First-principles data

* Ti2AgC (P4/nmm): r2SCAN maximum atomic magnetic moment μ_max 0.55 μ_B, saturation magnetic polarisation Js 0.00 T, absolute spin polarisation at the Fermi level 0.00 %, E(lowest non-FM order) − E(FM) -19.6 meV per magnetic atom
* (112)-oriented ScTaAl₂ surface (I4/mmm): r2SCAN WF 4.15 eV
* BiZnNbO₆ (P4̄2₁m): r2SCAN cell volume per atom 12.2 A^3/atom
* TlDy4In3Se8 (R-3m), interstitial H: a hydrogen-like model (on r2SCAN+rVV10's band mass) (remark: a hydrogen-like estimate; 4f levels left out) acceptor ionization energy ΔEA from the valence band edge 0.00 eV, deepest defect level measured from the nearest band edge 0.00 eV